Simulation summary

Task: estimate the r2SCAN+U result for NiBO3 (space group Cmcm).
Answer: degree of spin polarisation of a current flowing in the best direction 0.0 %, largest altermagnetic splitting between spin-up and spin-down bands 0.00 eV, average altermagnetic (AM) splitting of opposite-spin bands 0.000 eV and stabilization energy of the best altermagnetic state over the best non-altermagnetic state -308.3 meV per magnetic atom

Task: estimate the r²SCAN result for Cs2Co3S4 (cesium cobalt sulfide) (space group Ibam, No. 72).
Answer: degree of spin polarisation of a current flowing in the best direction 0.0 %, largest altermagnetic splitting between spin-up and spin-down bands 0.00 eV and average altermagnetic (AM) splitting of opposite-spin bands 0.000 eV

Task: estimate the r2SCAN+U+rVV10 result for MnClF2 (space group I4/mcm, No. 140).
Answer: degree of spin polarisation of a current flowing in the best direction 0.0 %, largest altermagnetic splitting between spin-up and spin-down bands 0.00 eV, average altermagnetic (AM) splitting of opposite-spin bands 0.000 eV and stabilization energy of the best altermagnetic state over the best non-altermagnetic state -223.7 meV per magnetic atom

Task: estimate the r2SCAN+rVV10 result for MnSbS2Cl (space group Pnma, No. 62).
Answer: degree of spin polarisation of a current flowing in the best direction 0.0 %, largest altermagnetic splitting between spin-up and spin-down bands 0.00 eV and average altermagnetic (AM) splitting of opposite-spin bands 0.000 eV